First-principles data

At the DFT-HSE06 level, germanium-site iridium (site 1 of 2) in GeS2 in Fdd2 (16.7% Ir) shows a unit-cell parameter a of 10.62 Å, a cell parameter along the b axis of 23.13 Å, a c lattice constant of 8.782 Å, a mean dopant–neighbour distance over the 4 closest atoms of 2.279 Å and a volume change per atom of 3.402 %. According to DFT-r2SCAN, cobalt-site gallium (site 2 of 2) in Co3B2O6 kotoite (1 in 12) (remark: not the ground state) has a unit-cell parameter a of 4.511 Å, a cell parameter along the b axis of 5.455 Å, a c lattice constant of 8.376 Å, a mean dopant–neighbour distance over the 6 closest atoms of 2.013 Å and a volume change per atom of -0.397 %. According to DFT-r2SCAN, indium-site zinc (6-fold site) in Ba2In2O5 in Ima2 (1 in 8) has a unit-cell parameter a of 17.04 Å, a cell parameter along the b axis of 6.031 Å, a c lattice constant of 5.865 Å, a mean dopant–neighbour distance over the 6 closest atoms of 2.182 Å and a volume change per atom of -1.710 %. According to DFT-HSE06, silicon-site niobium (site 1 of 2) in two-layer pseudowollastonite (CaSiO3) (1 in 6) has a unit-cell parameter a of 11.91 Å, a cell parameter along the b axis of 6.931 Å, a c lattice constant of 10.74 Å, a mean dopant–neighbour distance over the 4 closest atoms of 1.907 Å and a volume change per atom of 3.477 %. According to DFT-r2SCAN, GaAlPSb in P2/m has a unit-cell parameter a of 7.157 Å, a cell parameter along the b axis of 4.121 Å and a c lattice constant of 7.177 Å. At the DFT-PBEsol level, Ca2Rh3Ni in R-3m shows a unit-cell parameter a of 5.265 Å and a c lattice constant of 12.42 Å. According to DFT-r2SCAN, PtAgCu5Al in R3m has a unit-cell parameter a of 4.174 Å and a c lattice constant of 20.74 Å. At the DFT-r2SCAN level, gold-site gallium in Pd2Au in I4/mmm (1 in 9) shows a unit-cell parameter a of 2.831 Å, a c lattice constant of 11.71 Å, a mean dopant–neighbour distance over the 12 closest atoms of 2.786 Å and a volume change per atom of -0.755 %. According to DFT-r2SCAN, Y4TaN5 in I4 has a unit-cell parameter a of 7.504 Å, a c lattice constant of 4.861 Å, a mass density of 7.360 g/cm^3, a nearest-neighbor distance averaged over all atoms of 2.226 Å and a shortest interatomic contact of 2.001 Å. According to DFT-r2SCAN, W7Mo5 in Cmmm has a unit-cell parameter a of 6.327 Å, a cell parameter along the b axis of 18.94 Å and a c lattice constant of 3.164 Å. At the DFT-r2SCAN level, lead-site silver in PtPb2 in I4/mcm (1 in 16) shows a unit-cell parameter a of 6.980 Å, a c lattice constant of 5.766 Å, a mean dopant–neighbour distance over the 15 closest atoms of 3.371 Å and a volume change per atom of -1.871 %. Measurements on WN (P-6m2) find a = 2.893, c = 2.826 Å (simple hexagonal, 298 K). At the DFT-r2SCAN level, delta-WN in P-6m2 shows a unit-cell parameter a of 2.861 Å and a c lattice constant of 2.893 Å. At the DFT-r2SCAN level, TaVMoC2 in R3m shows a unit-cell parameter a of 3.042 Å, a c lattice constant of 21.41 Å, a mass density of 10.21 g/cm^3, a nearest-neighbor distance averaged over all atoms of 2.113 Å and a shortest interatomic contact of 2.090 Å. Measurements on Pb2O3 (monoclinic, P21/c) find a density of 9.95 g/cm³. At the DFT-PBEsol level, Pb2O3 in R-3 shows a unit-cell parameter a of 5.766 Å, a c lattice constant of 17.43 Å, a mass density of 9.182 g/cm^3, a nearest-neighbor distance averaged over all atoms of 2.212 Å and a shortest interatomic contact of 2.180 Å. At the r2SCAN+D3(BJ) level, antimony-site tin in PoSbI in C2/m (1 in 12) shows a unit-cell parameter a of 13.97 Å, a cell parameter along the b axis of 4.346 Å, a c lattice constant of 9.403 Å, a mean dopant–neighbour distance over the 5 closest atoms of 3.130 Å and a volume change per atom of -0.162 %. At the DFT-r2SCAN level, P substituting for Se in CuTeSe in P213 (25% P) shows a unit-cell parameter a of 6.338 Å, a mean dopant–neighbour distance over the 4 closest atoms of 2.433 Å and a volume change per atom of -2.744 %. According to DFT-r2SCAN, Hf2MoRu in P4/mmm has a unit-cell parameter a of 3.249 Å, a c lattice constant of 6.618 Å, a mass density of 13.16 g/cm^3, a nearest-neighbor distance averaged over all atoms of 2.821 Å and a shortest interatomic contact of 2.811 Å. At the DFT-r2SCAN level, platinum-site nickel in Ba2PtZn2 in C2/m (1 in 6) shows a unit-cell parameter a of 12.13 Å, a cell parameter along the b axis of 4.356 Å, a c lattice constant of 12.26 Å, a mean dopant–neighbour distance over the 3 closest atoms of 2.455 Å and a volume change per atom of -0.405 %. According to DFT-r2SCAN, Ti3MnFe2 in P4/mmm has a unit-cell parameter a of 2.950 Å and a c lattice constant of 8.913 Å. According to DFT-r2SCAN, Ti substituting for Sc in ScHf4Zn5 in P4/mmm (1 in 4) has a unit-cell parameter a of 3.267 Å, a c lattice constant of 16.51 Å, a mean dopant–neighbour distance over the 8 closest atoms of 2.796 Å and a volume change per atom of -0.818 %. Experiment gives Ba5Sb3 (P63/mcm) a = 9.97, c = 7.73 Å (Mn5Si3 type, X-ray diffraction). At the DFT-r2SCAN level, Ba5Sb3 in P63/mcm shows a unit-cell parameter a of 10.12 Å and a c lattice constant of 7.866 Å. According to DFT-HSE06, oxygen-site chlorine (site 4 of 4) in Ti3VO8 in P2/m (1 in 32) has a unit-cell parameter a of 4.617 Å, a cell parameter along the b axis of 2.961 Å, a c lattice constant of 9.256 Å, a mean dopant–neighbour distance over the 3 closest atoms of 2.379 Å and a volume change per atom of 3.857 %. According to DFT-r2SCAN, Ti5ZnSb2 in I4/mcm has a unit-cell parameter a of 10.43 Å, a c lattice constant of 5.171 Å, a mass density of 6.477 g/cm^3, a nearest-neighbor distance averaged over all atoms of 2.696 Å and a shortest interatomic contact of 2.585 Å. At the DFT-r2SCAN level, nitrogen-site carbon (site 2 of 2) in ScTi5N6 in C2/m (1 in 24) shows a unit-cell parameter a of 5.235 Å, a cell parameter along the b axis of 9.068 Å, a c lattice constant of 5.240 Å, a mean dopant–neighbour distance over the 6 closest atoms of 2.122 Å and a volume change per atom of 0.314 %. According to DFT-r2SCAN, Te substituting for I (3-fold site) in Zr6CI12 in R-3 (1 in 24) has a unit-cell parameter a of 14.81 Å, a c lattice constant of 10.26 Å, a mean dopant–neighbour distance over the 2 closest atoms of 2.833 Å and a volume change per atom of -1.200 %. According to DFT-r2SCAN, Te substituting for Ta in ferroelectric LiTaO3 in R3c (12.5% Te) has a unit-cell parameter a of 5.144 Å, a c lattice constant of 13.83 Å, a mean dopant–neighbour distance over the 6 closest atoms of 2.035 Å and a volume change per atom of 0.500 %. According to DFT-r2SCAN, zinc-site gallium (4-fold site) in CrZnSF5 in P1 (1 in 4) has a unit-cell parameter a of 6.169 Å, a cell parameter along the b axis of 6.838 Å, a c lattice constant of 7.071 Å, a mean dopant–neighbour distance over the 4 closest atoms of 1.902 Å and a volume change per atom of -0.398 %. According to DFT-r2SCAN, Cu substituting for Pd in Ti6PdAu in Pm-3 (1 in 4) has a unit-cell parameter a of 5.056 Å, a mean dopant–neighbour distance over the 12 closest atoms of 2.813 Å and a volume change per atom of -0.424 %. According to DFT-r2SCAN, indium-site lead in Ta4InC3 in P63/mmc (16.7% Pb) has a unit-cell parameter a of 3.154 Å, a c lattice constant of 24.89 Å, a mean dopant–neighbour distance over the 12 closest atoms of 3.107 Å and a volume change per atom of 0.358 %. According to DFT-r2SCAN, silicon-site gallium in Heusler MnCo2Si in Fm-3m (1 in 8) has a unit-cell parameter a of 5.593 Å, a mean dopant–neighbour distance over the 8 closest atoms of 2.468 Å and a volume change per atom of 0.509 %. At the DFT-PBEsol level, a (010) thin film of TaRu (about 10 Å thick) shows a unit-cell parameter a of 3.012 Å, a cell parameter along the b axis of 6.094 Å, a nearest-neighbor distance averaged over all atoms of 2.639 Å and a z_max − z_min of the atomic positions of 9.494 Å. At the DFT-PBEsol level, Hf substituting for Sc (5-fold site) in Sc2V2GeSi in P4mm (12.5% Hf) shows a unit-cell parameter a of 3.701 Å, a c lattice constant of 7.117 Å, a mean dopant–neighbour distance over the 5 closest atoms of 2.737 Å and a volume change per atom of -0.561 %.